Simulation summary

[r2SCAN meta-GGA] In2AlN3 in P3m1, -2% biaxial strain in the (0001) plane: energy relative to the unstrained cell = 11.56 meV/atom, mean in-plane stress, positive in tension = -6.736 GPa